Calculated properties

Crystal; Case; Functional; Remark; Standard potential E° vs. SHE [V]
the aqueous half-reaction [Cu(C3H4N2)(H2O)5]²⁺ + e⁻ ⇌ [Cu(C3H4N2)(H2O)3]⁺ + 2 H2O; ligand, in any protonation state: pyrazole; ωB97M-V/C-PCM//B3LYP-D4 with no outer waters and a literature proton hydration energy; the same calculation in ωB97M-V/SMD missed its lab check; 0.90
aqueous half-reaction [SnF(OH)3(H2O)2] + 2 e⁻ ⇌ [SnF(OH)3]²⁻ + 2 H2O; -; DLPNO-CCSD(T)/CBS//B3LYP-D4 plus ωB97M-V/SMD solvation with no outer waters and a literature proton hydration energy; "the same calculation in ωB97M-V/SMD missed its lab check; the method's mean absolute error on like measurements is 0.29 V"; -0.67
aqueous half-reaction [Co(C3H4N2)(H2O)5]³⁺ + e⁻ ⇌ [Co(C3H4N2)(H2O)5]²⁺; ligand, in any protonation state: imidazole; ωB97M-V/SMD//B3LYP-D4 with 12 explicit outer waters; "the method's mean absolute error on like measurements is 0.19 V; a ligand is largely a radical, so the oxidation state is only formal; a species may have a lower form"; 2.10
aqueous-phase cathodic half-reaction [Ce(OH)3(H2O)4]⁺ + H⁺ + e⁻ → [Ce(OH)2(H2O)5]⁺; -; PBE0-D3(BJ)/SMD//B3LYP-D4 with 12 explicit outer waters; the method's mean absolute error on like measurements is 0.19 V; 1.49